First-principles data

Q: What does r2SCAN+rVV10 give for Cu2Al2TeS3 in C2, monoclinic?
A: The average volume per atom is 20.1 A^3/atom.